wurtzite aluminium nitride in P6$_3$mc, calcium–zirconium complex (Ca$_{\mathrm{Al}}$–Zr$_{\mathrm{Al}}$), charge -1, spin 1/2, about Cs symmetry, nucleus: Al with 4 N at 1.89 to 1.90 Å, 5.29 Å from the atom with the most spin by DFT-HSE06 → quadrupole coupling eQVzz/h of ²⁷Al 2.06 MHz, field-gradient asymmetry η 0.42, net spin on the atom (in its Voronoi cell) 0.002 electrons, net s spin on the atom (in its PAW sphere) 0.001 electrons, net p spin on the atom (in its PAW sphere) 0.001 electrons
α-Al2O3 in R-3c, Bi on Al's site, charge -1, spin 1/2, about C3 symmetry, nucleus: Al with 6 O at 1.91 to 1.93 Å, 3.12 Å from the atom with the most spin by PBEsol on HSE06 geometries → quadrupole coupling eQVzz/h of ²⁷Al 1.78 MHz, net spin on the atom (in its Voronoi cell) 0.001 electrons